In5GeSe3S in Cm by r2SCAN meta-GGA → average distance between S and its 6 nearest neighbours 2.858 Å, average distance between Se and its 6 nearest neighbours 2.915 Å
BaPb4Te4S in Immm by HSE06 hybrid DFT → average distance between S and its 6 nearest neighbours 3.158 Å
La8P4SeS2 in C2/m by r2SCAN meta-GGA → average distance between S and its 6 nearest neighbours 3.002 Å, average distance between Se and its 6 nearest neighbours 3.061 Å
Pb5SnS6 in P2/m by HSE06 hybrid DFT → average distance between S and its 6 nearest neighbours 2.971 Å
ordered Pb2SnMgTe1.5S2.5 in P1 by HSE06 hybrid DFT → average distance between S and its 6 nearest neighbours 3.100 Å
Sc8P4Se3S in Fmm2 by r2SCAN meta-GGA → average distance between S and its 6 nearest neighbours 2.707 Å
Sc4CSe2S in Cmmm by r2SCAN meta-GGA → average distance between S and its 6 nearest neighbours 2.863 Å